When AgTlSe2 in I-42d is calculated with vdW-DF-cx (remark: doubtful: it includes the strain energy of another functional's geometry), the ΔE_f is -0.09 eV atom⁻¹.